Simulation summary

Q: What does SCAN+rVV10 give for Cd₂HgC₃N₆ (#12) (remark: doubtful: the cell and its end members may not have kept one structure)?
A: The alloy formation enthalpy from the R3̄m parent compounds CdCN₂ and HgCN₂ is -0.543 meV per atom.